Calculated properties

compound & symmetry & system & theory & result \\
\hline
monoclinic AlInCu$_{2}$O$_{4}$ & P2/m & - & PBEsol & electron band mass 0.57 m0 \\
Pb2CoSbO6 & Fm-3m & - & PBEsol & electronic density of states near the Fermi level (within about 0.2 eV) 0.634 states/eV per atom; spin polarisation of the electronic states near the Fermi level -66.72 %; largest on-site spin moment 2.565 μ_B \\
rhombohedral AgCo$_{7}$Ta$_{4}$ & R$\bar{3}$m & - & EAM (force field) & Voigt–Reuss–Hill shear modulus 58.74 GPa; modulus of elasticity (Hill average) 159.2 GPa; c$_{11}$ 269.7 GPa; c$_{12}$ 149.8 GPa; c$_{13}$ 133.6 GPa; c$_{33}$ 274.3 GPa \\
hexagonal LiSrP & P6$_{3}$/mmc & keeping the SrLiAs lattice & r2SCAN0 & calculated electronic band gap 3.00 eV \\
tetragonal ordered Hf$_{0.5}$Ti$_{0.5}$O$_{2}$ & P$\bar{4}$2$_{1}$m & +1% (001) biaxial strain, out-of-plane dimension fixed & HSE06 & calculated lowest direct band-gap energy E$_{dir}$ 3.996 eV \\
triclinic SnCaSrGeSe$_{4}$ & P1 & - & r2SCAN+rVV10 & cell volume per atom 27.6 Å^3/atom \\
tetragonal MnSrSb & P4/nmm & at a pressure of 4.5 GPa & r2SCAN & K$_{0}$ 64 GPa \\
tetragonal AgCo$_{4}$Ti$_{5}$ & P4/mmm & +1.5% uniaxial strain parallel to [110] & LDA & electronic density of states near the Fermi level (within about 0.2 eV) 1.383 states/eV per atom; spin polarisation of the electronic states near the Fermi level 1.15 %; largest on-site spin moment 0.206 μ_B \\
tetragonal NiNbGe & P4/nmm & - & r2SCAN & cell volume per atom 14.2 Å^3/atom \\
rhombohedral Al$_{4}$CuLaGe$_{2}$ & R$\bar{3}$m & - & BEEF-vdW & electronic density of states near the Fermi level (within about 0.2 eV) 0.206 states/eV per atom \\
Ca3Zn2CdS3Se3 & Cm & - & PBEsol & hole conductivity effective mass (directional harmonic mean) 0.454 m0 \\
rhombohedral Pb$_{5}$Mg$_{2}$Se$_{2}$Te$_{5}$ & R3m & - & B1WC & calculated electronic band gap 0.90 eV \\